[r²SCAN] AlB4NAs4 (R3m, #160), at 5 GPa (remark: doubtful): average DOS within approximately ±0.2 eV of the Fermi level = 0.091 states/eV per atom
[PET-OMat-S (machine-learned potential)] Cs2KTbCl6 (Fm-3m): cell volume per atom = 36.6 Å^3/atom
[PBEsol] ZnCdAu2 (P4/mmm, #123), initial space group P4/mmm: average DOS within approximately ±0.2 eV of the Fermi level = 0.233 states/eV per atom, avg. Fermi velocity vF = 13.10 10⁵ m/s
[r²SCAN] Pb3Al2La2Ge (P3m1, #156), under uniaxial strain of -1.6% in the [11-20] direction: average DOS within approximately ±0.2 eV of the Fermi level = 0.499 states/eV per atom